amorphous In-Ga-Zn-O (In:Ga:Zn = 1:3:6), Zn atom (bonded to 5 O at 1.92 to 2.33 Å), defect-free, quenched sample 6 by r²SCAN (remark: such values missed their lab check; a learned potential made the glass) → ⁶⁷Zn quadrupolar coupling constant C_Q -17.8 MHz, asymmetry parameter of the nuclear quadrupole interaction 0.66